DFT results

| formula | case | method | remark | d_min(Si–Ir), adsorbate Si to surface Ir [Å] | d_min(H–Ir), adsorbate H to surface Ir [Å] | d_min(I–Ir), adsorbate I to surface Ir [Å] | d(Si–H) in the adsorbate [Å] | d(Si–I) in the adsorbate [Å] |
|---|---|---|---|---|---|---|---|---|
| SiH2I adsorbed on Si-terminated IrSi(011) (axes b < a < c) with 5.1 F per nm² adsorbed beforehand | A = 1.57 nm² | rev-vdW-DF2 | a bond is so stretched that an adsorbate may be little more than its pieces; an adsorbed state may be short-lived | 2.30 | 1.68 | 2.75 | 1.49 | 2.75 |